Simulation summary

Within HSE06, a B atom occupying a Zn lattice site in zinc selenide (ZnSe) (in the q = +1 charge state) is found to have a nearest-neighbor B–Se distance (4 Se atoms) of 2.13 Å and a longitudinal force constant ΦL(B–Se) for the 4 Se atoms nearest to B of 4.0 eV/Å².